DFT (r2SCAN) gives rutile GeO₂ (P42/mnm) with Ce/(Ce+Ge) = 4.17% (1.5×10²¹ cm⁻³) (periodic array of neutral dopants, at the undoped r2SCAN lattice, site symmetry mmm) (remark: not checked against measurements; another form is close in energy, and other methods may prefer it) a lattice strain parallel to c on releasing the cell constraint of 1.091 %, an eigenstrain perpendicular to the c axis of 0.849 %, a dopant lattice expansion coefficient β = (Δa/a)/N of 6.23 Å³ and a calculated bandgap variation arising from impurity-induced lattice strain alone of -0.394 eV.